Task: estimate the DFT (PBEsol) result for hexagonal LiNbO$_{2}$ (lithium niobite) [P6$_{3}$/mmc, No. 194] (biaxial ε$_{∥}$ = -2%, (11-20) plane).
Answer: electron effective mass 1.22 electron masses

Task: estimate the GLLB-SC result for hexagonal KCaCO$_{3}$F [P-6m2, No. 187].
Answer: electron effective mass 0.65 electron masses

Task: estimate the DFT (PBEsol) result for orthorhombic Hf$_{2}$ZrSiO$_{8}$ [Amm2, No. 38].
Answer: electron effective mass 1.18 electron masses

Task: estimate the PBE+U result for cubic Cu$_{4}$OS [P-43m, No. 215].
Answer: electron effective mass 0.48 electron masses

Q: What does SCAN give for monoclinic Bi$_{2}$ScAlO$_{6}$ [C2/m, No. 12]?
A: The electron effective mass is 0.23 electron masses.

Task: estimate the DFT (PBE) result for orthorhombic ordered Mg$_{0.25}$Hg$_{0.75}$S [Amm2, No. 38] (remark: doubtful: the gap is so narrow that the bands may be inverted).
Answer: electron effective mass 0.04 electron masses

Task: estimate the LAK result for In2Ga2SSe3 [R3m].
Answer: electron effective mass 0.17 electron masses

Q: What does rSCAN give for orthorhombic ordered Cd$_{0.5}$Hg$_{0.5}$Cl$_{0.75}$I$_{1.25}$ [Pmm2, No. 25]?
A: The electron effective mass is 0.30 electron masses.

Q: What does DFT-LDA give for orthorhombic WO$_{2}$F$_{2}$ (tungsten difluoride dioxide) [Pmc2$_{1}$, No. 26] (biaxial ε$_{∥}$ = +2%, (100) plane) (remark: doubtful)?
A: The electron effective mass is 0.83 electron masses.

Q: What does r2SCAN meta-GGA give for TiRuTe [F-43m] (+4.5% biaxial strain in the (111) plane) (remark: doubtful)?
A: The electron effective mass is 0.72 electron masses.

Q: What does r2SCAN meta-GGA give for tetragonal Al$_{3}$As$_{2}$Sb [I-4m2, No. 119] (ε = +1.5% along [001], all other strain components zero) (remark: doubtful)?
A: The electron effective mass is 0.34 electron masses.

Q: What does DFT (PBEsol) give for trigonal CsFeMo2O8 [No. 164]?
A: The electron effective mass is 1.32 electron masses.

Task: estimate the DFT (PBE) result for BaPbHf2O6 [P4/mmm] (-1% biaxial strain in the (001) plane).
Answer: electron effective mass 0.74 electron masses

Q: What does DFT (PBE) give for double perovskite Ba$_{2}$ScTaO$_{6}$?
A: The electron effective mass is 0.58 electron masses.

Task: estimate the RPBE result for Cd2PI [R3m] (remark: doubtful: the gap is so narrow that the bands may be inverted).
Answer: electron effective mass 0.08 electron masses

Q: What does AM05 give for orthorhombic ordered SrZr$_{0.5}$Hf$_{0.5}$O$_{3}$ [Amm2, No. 38] (at 2 gigapascals) (remark: doubtful: the result may have an error that comes from the set-up or the analysis)?
A: The electron effective mass is 0.59 electron masses.

Q: What does mBJ give for tetragonal Cs$_{2}$PbSnI$_{6}$ [P4/m, No. 83]?
A: The electron effective mass is 0.18 electron masses.

Q: What does r²SCAN+D3(BJ)-ATM give for hexagonal Ba$_{3}$BAsO$_{3}$ [P6$_{3}$/mmc, No. 194]?
A: The electron effective mass is 0.89 electron masses.

Task: estimate the DFT (PBE) result for tetragonal CsCaIBr2 [No. 123].
Answer: electron effective mass 0.32 electron masses

Q: What does r2SCAN meta-GGA give for Na2TaNbSe6 [R3]?
A: The electron effective mass is 0.53 electron masses.

Q: What does DFT (PBEsol) give for monoclinic SnWO$_{5}$ [Pm, No. 6] (remark: doubtful)?
A: The electron effective mass is 0.46 electron masses.

Task: estimate the r²SCAN+rVV10 result for SnSiO4 [Cmmm] (+1.5% biaxial strain in the (010) plane, other dimensions held).
Answer: electron effective mass 0.27 electron masses

Q: What does DFT-LDA give for rhombohedral ordered Hf$_{0.5}$Zr$_{0.5}$NiSn [R3m, No. 160] (uniaxial [0001] strain of -2%)?
A: The electron effective mass is 0.51 electron masses.

Task: estimate the r²SCAN+rVV10 result for TlCu7O4 [P2/m].
Answer: electron effective mass 0.16 electron masses